Relaxed structures from a DFT study of a neutral Si atom on Sb's site in clean InSb(110)

They can include metastable forms and reference structures, such as a clean host or a free molecule. Learned potentials proposed many of the starting structures, and made any amorphous part.

A slab (H12In54Sb53Si, net moment 1 μB), relaxed in r2SCAN+rVV10 with the first 24 atoms held:
120
Lattice="13.8336 0 0 0 13.0424 0 0 0 32.5" pbc="T T F"
H 0 1.01 6
H 4.611 1.01 6
H 9.222 1.01 6
H 2.306 3.898 6.024
H 6.917 3.898 6.024
H 11.528 3.898 6.024
H 0 7.532 6
H 4.611 7.532 6
H 9.222 7.532 6
H 2.306 10.419 6.024
H 6.917 10.419 6.024
H 11.528 10.419 6.024
In 0 0 7.429
In 4.611 0 7.429
In 9.222 0 7.429
Sb 2.306 4.891 7.429
Sb 6.917 4.891 7.429
Sb 11.528 4.891 7.429
In 0 6.521 7.429
In 4.611 6.521 7.429
In 9.222 6.521 7.429
Sb 2.306 11.412 7.429
Sb 6.917 11.412 7.429
Sb 11.528 11.412 7.429
In 2.306 3.15 9.665
In 6.917 3.151 9.668
In 11.528 3.151 9.668
In 2.306 9.673 9.668
In 6.917 9.672 9.668
In 11.527 9.672 9.668
Sb 0 1.521 9.771
Sb 4.611 1.521 9.771
Sb 9.222 1.522 9.771
Sb 0 8.043 9.77
Sb 4.611 8.043 9.77
Sb 9.222 8.042 9.771
Sb 2.305 4.769 11.992
Sb 6.917 4.767 11.998
Sb 11.528 4.767 11.998
Sb 2.306 11.29 11.997
Sb 6.917 11.289 11.997
Sb 11.527 11.289 11.997
In 0 6.397 12.054
In 4.612 6.397 12.054
In 9.222 6.395 12.055
In -0.001 12.917 12.055
In 4.612 12.917 12.055
In 9.222 12.918 12.054
Sb -0.001 1.516 14.341
Sb 4.612 1.517 14.341
Sb 9.222 1.518 14.34
In 2.305 3.146 14.307
In 6.917 3.148 14.318
In 11.528 3.148 14.318
Sb 0 8.039 14.339
Sb 4.611 8.039 14.339
Sb 9.222 8.036 14.341
In 2.305 9.669 14.316
In 6.918 9.668 14.315
In 11.527 9.668 14.316
Sb 2.305 4.77 16.622
Sb 6.916 4.767 16.64
Sb 11.528 4.767 16.64
In -0.001 6.399 16.631
In 4.612 6.399 16.631
In 9.222 6.398 16.635
Sb 2.306 11.29 16.636
Sb 6.918 11.287 16.636
Sb 11.526 11.287 16.636
In 4.613 12.917 16.632
In 9.222 12.92 16.632
In 13.831 12.917 16.632
Sb 0.001 1.516 18.923
Sb 4.61 1.516 18.923
Sb 9.222 1.523 18.921
In 2.305 3.148 18.939
Sb 0 8.043 18.923
Sb 4.611 8.042 18.923
Sb 9.222 8.041 18.927
In 6.914 3.151 18.967
In 11.531 3.151 18.967
In 2.306 9.674 18.96
In 6.917 9.674 18.964
In 11.528 9.674 18.964
In 0.009 6.399 21.206
In 4.602 6.399 21.206
In 9.222 6.396 21.211
In 0.006 12.927 21.217
In 4.605 12.927 21.217
In 9.222 12.93 21.21
Sb 2.306 4.747 21.264
Sb 6.912 4.76 21.292
Sb 11.532 4.761 21.292
Sb 2.306 11.273 21.293
Sb 6.916 11.288 21.286
Sb 11.529 11.289 21.286
Sb 0.014 1.55 23.517
Sb 4.597 1.55 23.517
Sb 9.223 1.547 23.513
Sb 4.621 8.057 23.509
Sb 9.223 8.067 23.507
Sb 13.824 8.058 23.509
In 2.306 3.221 23.689
In 6.91 3.183 23.672
In 11.535 3.183 23.672
In 2.305 9.69 23.672
In 6.918 9.713 23.665
In 11.527 9.714 23.665
In 4.642 5.92 25.334
In 9.222 5.934 25.317
In 13.803 5.921 25.335
In 0.004 12.438 25.304
In 4.608 12.438 25.303
In 9.221 12.443 25.309
Si 2.306 4.876 25.701
Sb 6.93 4.542 26.177
Sb 11.514 4.542 26.177
Sb 2.306 11.068 26.158
Sb 6.915 11.077 26.158
Sb 11.529 11.08 26.157

A slab (H12In54Sb53Si, net moment 0.5 μB), relaxed in r2SCAN+rVV10 with the first 24 atoms held:
120
Lattice="13.8336 0 0 0 13.0424 0 0 0 32.5" pbc="T T F"
H 0 1.01 6
H 4.611 1.01 6
H 9.222 1.01 6
H 2.306 3.898 6.024
H 6.917 3.898 6.024
H 11.528 3.898 6.024
H 0 7.532 6
H 4.611 7.532 6
H 9.222 7.532 6
H 2.306 10.419 6.024
H 6.917 10.419 6.024
H 11.528 10.419 6.024
In 0 0 7.429
In 4.611 0 7.429
In 9.222 0 7.429
Sb 2.306 4.891 7.429
Sb 6.917 4.891 7.429
Sb 11.528 4.891 7.429
In 0 6.521 7.429
In 4.611 6.521 7.429
In 9.222 6.521 7.429
Sb 2.306 11.412 7.429
Sb 6.917 11.412 7.429
Sb 11.528 11.412 7.429
In 2.306 3.154 9.669
In 6.917 3.154 9.669
In 11.528 3.153 9.669
In 2.306 9.674 9.669
In 6.916 9.674 9.669
In 11.528 9.674 9.669
Sb 0.001 1.523 9.77
Sb 4.611 1.522 9.77
Sb 9.222 1.523 9.77
Sb 0 8.044 9.77
Sb 4.611 8.042 9.772
Sb 9.222 8.044 9.77
Sb 2.306 4.773 11.995
Sb 6.917 4.773 11.995
Sb 11.528 4.771 11.996
Sb 2.306 11.292 11.996
Sb 6.917 11.292 11.996
Sb 11.528 11.293 11.996
In -0.001 6.402 12.058
In 4.611 6.404 12.063
In 9.223 6.402 12.058
In 0 12.923 12.057
In 4.611 12.922 12.056
In 9.222 12.923 12.058
Sb 0 1.524 14.34
Sb 4.611 1.525 14.336
Sb 9.222 1.524 14.34
In 2.305 3.158 14.319
In 6.917 3.158 14.319
In 11.528 3.158 14.323
Sb 4.611 8.044 14.349
Sb 9.224 8.044 14.341
Sb 13.831 8.044 14.341
In 2.305 9.676 14.321
In 6.917 9.676 14.322
In 11.528 9.682 14.322
Sb 2.306 4.78 16.632
Sb 6.916 4.78 16.633
Sb 11.528 4.776 16.64
In -0.001 6.414 16.645
In 9.223 6.414 16.644
Sb 2.306 11.299 16.635
Sb 6.917 11.299 16.635
Sb 11.528 11.305 16.638
In 0.003 12.936 16.643
In 4.611 12.932 16.635
In 9.22 12.936 16.643
In 4.611 6.415 16.658
Sb 0.013 1.539 18.927
Sb 4.611 1.533 18.918
Sb 9.209 1.539 18.928
Sb 4.611 8.048 18.948
Sb 0.007 8.063 18.925
Sb 9.215 8.062 18.925
In 2.317 3.185 18.976
In 6.905 3.185 18.977
In 11.528 3.16 18.974
In 2.318 9.7 18.979
In 6.904 9.7 18.979
In 11.528 9.688 18.97
In 0.013 6.418 21.221
In 9.21 6.418 21.221
In 0.021 12.941 21.222
In 4.611 12.929 21.208
In 9.201 12.94 21.222
Sb 2.35 4.822 21.269
Sb 6.872 4.822 21.27
Sb 11.528 4.784 21.279
Sb 2.312 11.276 21.315
Sb 6.91 11.275 21.315
Sb 11.528 11.315 21.277
In 4.611 6.573 21.376
Sb 0.017 1.581 23.501
Sb 4.612 1.575 23.488
Sb 9.205 1.581 23.501
Sb 0.035 8.119 23.483
Si 4.611 8.123 23.46
Sb 9.186 8.118 23.482
In 2.32 3.247 23.655
In 6.903 3.248 23.656
In 11.528 3.205 23.665
In 2.475 9.596 23.666
In 6.746 9.596 23.667
In 11.527 9.717 23.651
In 4.608 6.171 25.136
In 0.005 5.957 25.266
In 9.217 5.955 25.264
In 0.023 12.439 25.262
In 9.198 12.439 25.262
In 4.611 12.457 25.276
Sb 11.528 4.607 26.132
Sb 2.376 4.698 26.082
Sb 6.844 4.702 26.081
Sb 2.318 11.077 26.106
Sb 6.904 11.076 26.107
Sb 11.527 11.116 26.116

A slab (H12In54Sb53Si), relaxed in r2SCAN+rVV10 with the first 24 atoms held:
120
Lattice="13.8336 0 0 0 13.0424 0 0 0 32.5" pbc="T T F"
H 0 1.01 6
H 4.611 1.01 6
H 9.222 1.01 6
H 2.306 3.898 6.024
H 6.917 3.898 6.024
H 11.528 3.898 6.024
H 0 7.532 6
H 4.611 7.532 6
H 9.222 7.532 6
H 2.306 10.419 6.024
H 6.917 10.419 6.024
H 11.528 10.419 6.024
In 0 0 7.429
In 4.611 0 7.429
In 9.222 0 7.429
Sb 2.306 4.891 7.429
Sb 6.917 4.891 7.429
Sb 11.528 4.891 7.429
In 0 6.521 7.429
In 4.611 6.521 7.429
In 9.222 6.521 7.429
Sb 2.306 11.412 7.429
Sb 6.917 11.412 7.429
Sb 11.528 11.412 7.429
In 2.305 3.157 9.674
In 6.917 3.155 9.671
In 11.527 3.155 9.671
In 2.306 9.674 9.669
In 6.916 9.674 9.67
In 11.528 9.674 9.67
Sb 0 1.525 9.768
Sb 4.611 1.525 9.768
Sb 9.222 1.523 9.769
Sb 0 8.042 9.77
Sb 4.611 8.042 9.77
Sb 9.222 8.044 9.77
Sb 2.305 4.77 12.006
Sb 6.919 4.772 11.999
Sb 11.526 4.773 11.998
Sb 2.306 11.295 11.993
Sb 6.917 11.294 11.996
Sb 11.529 11.294 11.996
In 0.001 6.402 12.059
In 4.611 6.402 12.059
In 9.222 6.407 12.061
In 0 12.926 12.055
In 4.612 12.926 12.055
In 9.223 12.924 12.057
Sb 0.001 1.526 14.336
Sb 4.61 1.526 14.335
Sb 9.223 1.52 14.342
In 2.306 3.164 14.342
In 6.918 3.159 14.326
In 11.528 3.159 14.326
Sb 0.001 8.046 14.34
Sb 4.609 8.046 14.339
Sb 9.222 8.052 14.343
In 2.305 9.683 14.319
In 6.912 9.684 14.324
In 11.532 9.683 14.324
Sb 6.907 4.782 16.637
Sb 11.539 4.782 16.637
In 0.021 6.416 16.644
In 4.592 6.416 16.643
In 9.223 6.402 16.634
Sb 2.305 11.303 16.634
Sb 6.903 11.304 16.642
Sb 11.541 11.305 16.641
In 9.222 12.924 16.643
In 0.01 12.953 16.649
In 4.602 12.953 16.648
Sb 2.307 4.757 16.672
Sb 0.044 1.577 18.913
Sb 4.569 1.577 18.913
Sb 9.223 1.551 18.908
Sb 0.01 8.03 18.946
Sb 4.602 8.029 18.946
Sb 9.222 8.061 18.908
In 6.902 3.17 18.979
In 11.544 3.17 18.98
In 2.306 9.679 18.96
In 6.899 9.673 18.965
In 11.546 9.673 18.965
In 2.307 3.304 19.14
In 0.186 6.306 21.199
In 4.427 6.307 21.2
In 9.223 6.424 21.201
In 0.001 12.971 21.196
In 4.613 12.972 21.197
In 9.225 12.951 21.195
Si 2.306 4.798 21.253
Sb 6.879 4.825 21.265
Sb 11.566 4.824 21.266
Sb 2.307 11.313 21.268
Sb 6.913 11.312 21.262
Sb 11.535 11.311 21.262
In 2.306 3.383 23.446
Sb 0.014 8.078 23.436
Sb 4.599 8.079 23.435
Sb 0.044 1.62 23.466
Sb 4.57 1.623 23.465
Sb 9.222 1.588 23.476
Sb 9.222 8.103 23.487
In 6.905 3.223 23.627
In 11.543 3.221 23.628
In 6.898 9.727 23.64
In 11.548 9.725 23.639
In 2.306 9.733 23.659
In 9.227 5.947 25.279
In 0.01 5.964 25.267
In 4.607 5.964 25.266
In 0.013 12.516 25.254
In 4.595 12.518 25.254
In 9.224 12.475 25.261
Sb 2.308 4.562 26.054
Sb 6.913 4.596 26.118
Sb 11.538 4.592 26.12
Sb 2.305 11.143 26.123
Sb 6.898 11.141 26.103
Sb 11.547 11.136 26.105

A slab (H12In54Sb53Si), relaxed in r2SCAN+rVV10 with the first 24 atoms held:
120
Lattice="13.8336 0 0 0 13.0424 0 0 0 32.5" pbc="T T F"
H 0 1.01 6
H 4.611 1.01 6
H 9.222 1.01 6
H 2.306 3.898 6.024
H 6.917 3.898 6.024
H 11.528 3.898 6.024
H 0 7.532 6
H 4.611 7.532 6
H 9.222 7.532 6
H 2.306 10.419 6.024
H 6.917 10.419 6.024
H 11.528 10.419 6.024
In 0 0 7.429
In 4.611 0 7.429
In 9.222 0 7.429
Sb 2.306 4.891 7.429
Sb 6.917 4.891 7.429
Sb 11.528 4.891 7.429
In 0 6.521 7.429
In 4.611 6.521 7.429
In 9.222 6.521 7.429
Sb 2.306 11.412 7.429
Sb 6.917 11.412 7.429
Sb 11.528 11.412 7.429
In 2.306 3.155 9.67
In 6.917 3.155 9.67
In 11.528 3.155 9.67
In 2.307 9.674 9.67
In 6.916 9.674 9.67
In 11.528 9.678 9.672
Sb 0 1.524 9.769
Sb 4.611 1.524 9.768
Sb 9.222 1.523 9.769
Sb -0.001 8.043 9.771
Sb 4.611 8.04 9.776
Sb 9.223 8.043 9.771
Sb 2.307 4.775 11.994
Sb 6.916 4.774 11.994
Sb 11.528 4.769 11.999
Sb 2.307 11.293 11.995
Sb 6.916 11.293 11.995
Sb 11.528 11.299 11.998
In 0 6.404 12.062
In 4.612 6.408 12.076
In 9.223 6.404 12.062
In 0.005 12.928 12.058
In 4.612 12.926 12.054
In 9.219 12.928 12.059
Sb 0.014 1.526 14.344
Sb 4.612 1.525 14.336
Sb 9.209 1.527 14.344
In 11.529 3.146 14.322
In 2.316 3.175 14.329
In 6.907 3.176 14.33
Sb 0.009 8.049 14.341
Sb 9.213 8.05 14.341
In 2.324 9.682 14.323
In 6.898 9.683 14.324
In 11.529 9.67 14.314
Sb 4.612 8.026 14.373
Sb 2.351 4.821 16.625
Sb 6.874 4.821 16.625
Sb 11.529 4.79 16.62
In 0.015 6.409 16.643
In 9.211 6.409 16.643
Sb 11.528 11.305 16.621
In 0.021 12.914 16.632
In 4.611 12.917 16.623
In 9.203 12.913 16.631
Sb 2.317 11.268 16.661
Sb 6.906 11.268 16.662
In 4.612 6.553 16.804
Sb 0.009 1.548 18.894
Sb 4.613 1.544 18.897
Sb 9.216 1.547 18.894
In 2.312 3.195 18.942
In 6.914 3.194 18.941
In 11.529 3.172 18.943
Sb 0.039 8.094 18.897
Si 4.612 8.06 18.9
Sb 9.186 8.093 18.898
In 2.491 9.558 18.948
In 6.734 9.556 18.949
In 11.53 9.68 18.944
In 4.612 6.566 21.014
Sb 2.348 4.83 21.242
Sb 6.876 4.832 21.241
In 0.013 6.433 21.169
In 9.213 6.432 21.17
Sb 2.316 11.28 21.213
Sb 6.909 11.279 21.214
In 0.019 12.936 21.172
In 4.613 12.938 21.186
In 9.206 12.936 21.172
Sb 11.529 4.799 21.252
Sb 11.53 11.312 21.251
Sb 4.613 8.102 23.417
Sb 0.016 1.583 23.451
Sb 4.614 1.583 23.464
Sb 9.211 1.584 23.45
Sb 0.01 8.108 23.463
Sb 9.215 8.108 23.464
In 2.317 3.244 23.611
In 6.91 3.244 23.609
In 11.531 3.212 23.623
In 11.53 9.74 23.636
In 2.322 9.76 23.624
In 6.904 9.759 23.625
In 4.611 5.977 25.231
In 0.006 5.964 25.26
In 9.23 5.963 25.261
In 0.005 12.492 25.263
In 4.612 12.492 25.275
In 9.219 12.493 25.263
Sb 2.316 4.603 26.104
Sb 6.912 4.614 26.097
Sb 11.535 4.592 26.107
Sb 2.306 11.126 26.117
Sb 6.919 11.126 26.117
Sb 11.528 11.132 26.113

A slab (H12In54Sb53Si), relaxed in r2SCAN+rVV10 with the first 24 atoms held:
120
Lattice="13.8336 0 0 0 13.0424 0 0 0 32.5" pbc="T T F"
H 0 1.01 6
H 4.611 1.01 6
H 9.222 1.01 6
H 2.306 3.898 6.024
H 6.917 3.898 6.024
H 11.528 3.898 6.024
H 0 7.532 6
H 4.611 7.532 6
H 9.222 7.532 6
H 2.306 10.419 6.024
H 6.917 10.419 6.024
H 11.528 10.419 6.024
In 0 0 7.429
In 4.611 0 7.429
In 9.222 0 7.429
Sb 2.306 4.891 7.429
Sb 6.917 4.891 7.429
Sb 11.528 4.891 7.429
In 0 6.521 7.429
In 4.611 6.521 7.429
In 9.222 6.521 7.429
Sb 2.306 11.412 7.429
Sb 6.917 11.412 7.429
Sb 11.528 11.412 7.429
In 11.528 3.146 9.668
In 2.315 3.169 9.679
In 6.909 3.169 9.679
In 2.327 9.675 9.669
In 6.897 9.675 9.669
In 11.528 9.664 9.662
Sb 0.012 1.523 9.772
Sb 4.612 1.523 9.768
Sb 9.212 1.523 9.772
Sb 0.01 8.046 9.768
Sb 4.612 8.017 9.789
Sb 9.213 8.045 9.768
Sb 2.35 4.812 11.986
Sb 6.874 4.812 11.986
Sb 11.529 4.782 11.981
Sb 2.317 11.258 12.018
Sb 6.907 11.258 12.018
Sb 11.529 11.297 11.98
In 0.022 12.903 12.046
In 4.613 12.906 12.041
In 9.203 12.903 12.047
In 0.014 6.399 12.055
In 9.21 6.399 12.056
In 4.612 6.538 12.209
Sb 0.011 1.532 14.311
Sb 4.613 1.53 14.314
Sb 9.214 1.533 14.312
In 2.312 3.18 14.292
In 6.914 3.181 14.292
In 11.53 3.155 14.291
Si 4.613 8.047 14.305
Sb 0.039 8.08 14.311
Sb 9.186 8.081 14.311
In 2.491 9.544 14.293
In 6.735 9.545 14.293
In 11.53 9.667 14.291
In 4.614 6.558 16.417
Sb 2.351 4.828 16.591
Sb 6.876 4.828 16.591
Sb 11.53 4.794 16.598
In 0.015 6.416 16.581
In 9.214 6.416 16.58
Sb 2.318 11.275 16.559
Sb 6.908 11.275 16.559
Sb 11.53 11.31 16.598
In 0.022 12.921 16.59
In 4.613 12.923 16.603
In 9.205 12.92 16.59
Sb 4.614 8.051 18.834
Sb 0.017 1.552 18.864
Sb 4.614 1.55 18.876
Sb 9.211 1.551 18.864
In 2.32 3.202 18.903
In 6.909 3.201 18.903
In 11.531 3.171 18.914
Sb 0.012 8.072 18.869
Sb 9.216 8.071 18.87
In 2.327 9.708 18.912
In 6.902 9.708 18.913
In 11.531 9.694 18.922
In 4.613 6.444 21.141
Sb 2.309 4.795 21.241
Sb 6.918 4.796 21.239
Sb 11.531 4.791 21.236
In 0.004 6.442 21.16
In 9.226 6.441 21.161
Sb 2.308 11.319 21.239
Sb 6.918 11.319 21.239
Sb 11.531 11.326 21.234
In 0.008 12.97 21.163
In 4.612 12.967 21.172
In 9.22 12.968 21.163
Sb 4.614 8.108 23.441
Sb 0.002 1.585 23.464
Sb 4.615 1.586 23.47
Sb 9.224 1.586 23.463
Sb 0 8.109 23.457
Sb 9.227 8.109 23.458
In 2.309 3.231 23.627
In 6.92 3.232 23.625
In 11.53 3.232 23.625
In 2.309 9.752 23.622
In 6.919 9.752 23.621
In 11.53 9.759 23.62
In 0.006 5.972 25.263
In 4.61 5.974 25.254
In 9.228 5.973 25.265
In 0.004 12.485 25.266
In 4.609 12.484 25.269
In 9.224 12.488 25.267
Sb 2.31 4.606 26.114
Sb 6.917 4.613 26.108
Sb 11.533 4.606 26.112
Sb 2.306 11.114 26.117
Sb 6.918 11.121 26.111
Sb 11.531 11.121 26.115
